DFT results

r2SCAN+rVV10 on rescaled PBEsol geometries run on Ru (P6₃/mmc, No. 194), atomic bromine adsorbed on the (0001) surface, unreconstructed, with the A step (close-packed, with a square microfacet), on the vicinal (01-19) surface with terraces 10.5 Å wide on average, between A and B steps in turn, one Br per 8.1 Å of step, with Br in the terrace's middle, in an hcp hollow, bonded to 3 Ru of the terrace (remark: not checked against measurements) finished: relative energy ΔE with respect to the most favorable terrace site = 0.07 eV
r2SCAN+rVV10 on rescaled PBEsol geometries run on RuAl (Pm-3m), adsorbed atomic H on the (110) surface, unreconstructed, with the step along [1-11], on the vicinal (5 4 -1) surface with terraces 10.9 Å wide, one H per 10.3 Å of step, with H in the terrace's middle, bonded to 2 Ru of the terrace (remark: not checked against measurements; run without spin, though a magnetic state may lie lower) finished: relative energy ΔE with respect to the most favorable terrace site = 0.01 eV
r2SCAN+rVV10 on rescaled PBEsol geometries run on Co (Fm3̄m, No. 225), atomic hydrogen adsorbed on the (111) surface, unreconstructed, with the B step (close-packed, with a triangular microfacet), on the vicinal (332) surface with terraces 11.3 Å wide, one H per 7.3 Å of step, with H at the step, in an hcp hollow, bonded to 2 Co of the terrace and 1 Co of the step's edge (remark: not checked against measurements) finished: relative energy ΔE with respect to the most favorable terrace site = 0.07 eV
DFT-PBEsol run on Ni-Al compound NiAl (Pm3̄m, No. 221), atomic nitrogen adsorbed on the (110) surface, unreconstructed, with the step along [1-11], on the vicinal (5 4 -1) surface with terraces 10.5 Å wide, one N per 9.9 Å of step, with N in the terrace's middle, bonded to 2 Al of the terrace and 2 Ni of the terrace (remark: not checked against measurements) finished: relative energy ΔE with respect to the most favorable terrace site = 0.14 eV